Computed values

crystal & method & remark & energy difference between substitutional Re and the most stable state of Re there [eV] & substitutional rhenium–tungsten vacancy pair energy relative to the most stable rhenium state there [eV] \\
\hline
diffusive transport of rhenium along the Σ3[1$\bar{1}$0](112) symmetric tilt GB in tungsten (bcc) & r²SCAN & this method missed its lab check & 0.00 & 3.02 \\